Calculated properties

compound; system; method; remark; result
O vacancy in an a-HfO2 stack contacted on both sides by TaN(001) electrodes; 7.7 Å from the electrode's outer plane at interface 1, in the amorphous HfO2, at a site bonded to 4 Hf, 8.0×10¹³ per cm²; r2SCAN meta-GGA; "one site in one model; only metastable here"; "stable charge state for EF at the electrode Fermi level 0.00 e; Bader electron transfer from the defect to the electrode 0.00; minimum Hf–Hf separation across the vacancy 3.01 Å"
additional H atom in a-TiN; in one cell, at the most stable site, with nearby atoms Ti 1.91, Ti 1.93, Ti 2.02, Ti 2.02 Å away, without zero-point energy; PBEsol on rescaled r2SCAN geometries; "not checked against measurements; a learned potential made the glass"; solution energy per atom at the most stable site relative to H2 gas -0.86 eV
reaction SiHOC(CH3)(CHC(CH3)(O))* → acac* + SiH* on Ni/Si-terminated NiSi(010) (axes b < a < c); acac: acetylacetonate; optB88-vdW//rev-vdW-DF2; the same calculation in rev-vdW-DF2 missed its lab check; ETS − EIS, with the adsorbed reactant as initial state 0.07 eV
Cu(C2H4) adsorbed on Al-terminated θ-CuAl2(001); -; rev-vdW-DF2; some starts fell apart, so it may be short-lived; "minimum Cu-Cu bond length between adsorbate and surface 2.35 Å; d(Cu_ads–Al_surf), shortest 2.54 Å; length of the Cu–C bond in the adsorbed state 2.08 Å; length of the C–H bond in the adsorbed state 1.09 Å; r(C–C) within the adsorbate 1.40 Å"